First-principles data

With r2SCAN meta-GGA, we obtain for TiNbN2 (space group P4/mmm) a K_0 of 312 GPa.
Calculations on Na5CuO2Se (space group P4/mmm) with r2SCAN meta-GGA yield a K_0 of 40 GPa.
With r2SCAN meta-GGA, we obtain for Y3CBi (space group Cmcm) a K_0 of 74 GPa.
Calculations on Ca4GaSnN2 (space group Amm2) with r2SCAN meta-GGA yield a K_0 of 54 GPa.